Calculated properties

According to r2SCAN meta-GGA, the (010) SnGeTe3 surface (space group No. 46) (12.6 Å thick film) (remark: doubtful: it includes the strain energy of another functional's geometry) has a surface energy γ of 0.12 J m⁻².
According to HSE06 hybrid DFT, the (110) surface of Sc2Ni6Si (space group C2/m) (8.6 Å film) (remark: doubtful: it includes the strain energy of another functional's geometry) has a surface energy γ of 2.09 J m⁻².
According to PET-OMAD-S (machine-learned potential), the (100) surface of CdSn4Te5 (space group I4/m) (14.8 Å film) has a surface energy γ of 0.30 J m⁻².
According to r2SCAN meta-GGA, the (101) surface of Mg2Rh3In (space group P4/mmm) (11.9 Å film) has a surface energy γ of 1.85 J m⁻².